First-principles data

Task: estimate the DFT (r2SCAN) result for a substitutional Ta impurity at the Ga site in IGZO (InGaZnO4) in #10 (Ga and Zn ordered in rows, charge +2, atom: Zn with 4 O at 1.92 to 2.07 Å, 3.3 Å from the defect).
Answer: ground-state Bader charge of Zn 1.32 e and Δq_Bader(Zn) relative to the pristine bulk -0.01 e

Q: What does DFT (r2SCAN) give for a substitutional Ge impurity at the Zn site in zinc oxide (ZnO) (charge +2, atom: Zn with 4 O at 1.93 to 2.11 Å, 3.3 Å from the defect)?
A: The ground-state Bader charge of Zn is 1.28 e and the Δq_Bader(Zn) relative to the pristine bulk is 0.01 e.